Computed values

[MACE-MPA-0 (machine-learned potential)] monoclinic TiTaO₄ in P2/c: formation energy = -3.02 eV per atom
[DFT (PBEsol)] orthorhombic MgNi₅P₂ in Immm: formation energy = -0.55 eV per atom
[DFT (r2SCAN)] triclinic Rb₄AlIn₂GaAs₄O₂ in P1: formation energy = -1.04 eV per atom
[SCAN+rVV10] tetragonal Rh₂InSn in I4/mmm: formation energy = -0.40 eV per atom
[MACE-MPA-0 (machine-learned potential)] orthorhombic Hf₂TaZr₃GaBi₂ in Amm2: formation energy = -0.30 eV per atom
[N12] orthorhombic Ni₈Sn₂Sb in Immm (remark: doubtful: it includes the strain energy of another functional's geometry): formation energy = -0.30 eV per atom
[DFT (PBEsol)] orthorhombic sodium tetrathioarsenate (Na₃AsS₄) in Pmn2₁: formation energy = -0.72 eV per atom
[DFT (PBEsol)] monoclinic Ba₂Sr₃SnS₆ in C2: formation energy = -1.86 eV per atom